{"formula": "gaseous CI⁺", "case": "cation of: iodomethylidyne radical", "xc": "ωB97M-V//ωB97X-D3(BJ)", "spin degeneracy of the electronic ground state": 1}
{"formula": "gaseous Ir(NMe2)⁺", "case": "cation of: (dimethylamido)iridium", "xc": "ωB97M-V//ωB97X-D3(BJ)", "remark": "a ground state's spin is unsure", "spin degeneracy of the electronic ground state": 2}
{"formula": "gaseous In(hmds)", "case": "name: (bis(trimethylsilyl)amido)indium", "xc": "ωB97M-V//ωB97X-D3(BJ)", "spin degeneracy of the electronic ground state": 1}
{"formula": "gaseous Ga(O2CH)", "case": "name: (formato)gallium", "xc": "ωB97M-V//ωB97X-D3(BJ)", "spin degeneracy of the electronic ground state": 1}
{"formula": "gaseous FeF2⁻", "case": "anion of: iron difluoride", "xc": "ωB97M-V//ωB97X-D3(BJ)", "spin degeneracy of the electronic ground state": 4}
{"formula": "gaseous RuF3⁺", "case": "cation of: ruthenium trifluoride", "xc": "ωB97M-V//ωB97X-D3(BJ)", "remark": "a ground state's spin is unsure", "spin degeneracy of the electronic ground state": 3}
{"formula": "gaseous AsOI2⁺", "case": "rearranged, cation of: diiodooxoarsenic", "xc": "ωB97M-V//ωB97X-D3(BJ)", "spin degeneracy of the electronic ground state": 1}
{"formula": "gaseous Ta(NH2)4⁺", "case": "cation of: tetraamidotantalum", "xc": "ωB97M-V//ωB97X-D3(BJ)", "spin degeneracy of the electronic ground state": 1}
{"formula": "gaseous SO2F⁺", "case": "cation of: fluorodioxosulfur", "xc": "ωB97M-V//ωB97X-D3(BJ)", "spin degeneracy of the electronic ground state": 1}
{"formula": "gaseous Fe(chd)(CO)2⁺", "case": "cation of: dicarbonyl(1,3-cyclohexadiene)iron", "xc": "ωB97M-V//ωB97X-D3(BJ)", "spin degeneracy of the electronic ground state": 2}
{"formula": "gaseous CCl2", "xc": "ωB97M-V//PBE0-D3(BJ)", "ground-spin-state multiplicity": 1}
{"formula": "gaseous NbBr4⁺", "case": "cation of: niobium tetrabromide", "xc": "ωB97M-V//ωB97X-D3(BJ)", "spin degeneracy of the electronic ground state": 1}
{"formula": "gaseous CrO2Cl⁺", "case": "cation of: chlorodioxochromium", "xc": "ωB97M-V//ωB97X-D3(BJ)", "spin degeneracy of the electronic ground state": 1}
{"formula": "gaseous Ni(EtCp)", "case": "name: (ethylcyclopentadienyl)nickel", "xc": "ωB97M-V//ωB97X-D3(BJ)", "spin degeneracy of the electronic ground state": 2}
{"formula": "gaseous HfCpCl2⁺", "case": "cation of: dichloro(cyclopentadienyl)hafnium", "xc": "ωB97M-V//ωB97X-D3(BJ)", "spin degeneracy of the electronic ground state": 1}
{"formula": "gaseous ZrCp2⁺", "case": "cation of: bis(cyclopentadienyl)zirconium", "xc": "ωB97M-V//ωB97X-D3(BJ)", "spin degeneracy of the electronic ground state": 2}
{"formula": "gaseous Mn(OH)2⁻", "case": "anion of: dihydroxomanganese", "xc": "ωB97M-V//ωB97X-D3(BJ)", "spin degeneracy of the electronic ground state": 5}
{"formula": "gaseous Ru(acac)2", "case": "acac: acetylacetonato", "xc": "ωB97M-V//PBE0-D3(BJ)", "ground-spin-state multiplicity": 3}
{"formula": "gaseous VMe⁺", "case": "cation of: methylvanadium", "xc": "ωB97M-V//ωB97X-D3(BJ)", "remark": "a structure keeps a stray imaginary mode", "spin degeneracy of the electronic ground state": 4}
{"formula": "gaseous AuH", "case": "name: gold monohydride", "xc": "ωB97M-V//ωB97X-D3(BJ)", "spin degeneracy of the electronic ground state": 1}
{"formula": "gaseous SbCl2", "xc": "ωB97M-V//PBE0-D3(BJ)", "ground-spin-state multiplicity": 2}
{"formula": "gaseous Ti(OiPr)⁺", "case": "cation of: isopropoxotitanium", "xc": "ωB97M-V//ωB97X-D3(BJ)", "spin degeneracy of the electronic ground state": 3}
{"formula": "gaseous ScH2⁻", "case": "anion of: scandium dihydride", "xc": "ωB97M-V//ωB97X-D3(BJ)", "remark": "spin-contaminated", "spin degeneracy of the electronic ground state": 1}
{"formula": "gaseous Ni(tmeda)Cl", "case": "tmeda: tetramethylethylenediamine", "xc": "ωB97M-V//ωB97X-D3(BJ)", "ground-state spin degeneracy 2S+1": 2}
{"formula": "gaseous MoBr(CO)4", "case": "name: bromotetracarbonylmolybdenum", "xc": "ωB97M-V//ωB97X-D3(BJ)", "spin degeneracy of the electronic ground state": 2}
{"formula": "gaseous Co(hfac)2", "case": "hfac: hexafluoroacetylacetonato", "xc": "ωB97M-V//PBE0-D3(BJ)", "ground-spin-state multiplicity": 4}
{"formula": "gaseous AlMe(tBu)⁺", "case": "cation of: (tert-butyl)(methyl)aluminium", "xc": "ωB97M-V//ωB97X-D3(BJ)", "spin degeneracy of the electronic ground state": 1}
{"formula": "gaseous Rh(CO)(CNMe)⁻", "case": "anion of: carbonyl(methyl isocyanide)rhodium", "xc": "ωB97M-V//ωB97X-D3(BJ)", "spin degeneracy of the electronic ground state": 1}
{"formula": "gaseous Ru(nacnac)2", "case": "nacnac: N,N'-dimethyl-2,4-pentanediiminato", "xc": "ωB97M-V//PBE0-D3(BJ)", "remark": "a ground state's spin is unsure", "ground-spin-state multiplicity": 1}
{"formula": "gaseous Mo(OMe)4", "xc": "ωB97M-V//PBE0-D3(BJ)", "remark": "a ground state's spin is unsure", "ground-spin-state multiplicity": 1}
{"formula": "gaseous GeS", "case": "name: germanium monosulfide", "xc": "ωB97M-V//ωB97X-D3(BJ)", "spin degeneracy of the electronic ground state": 1}
{"formula": "gaseous In(OH)", "xc": "ωB97M-V//PBE0-D3(BJ)", "ground-spin-state multiplicity": 1}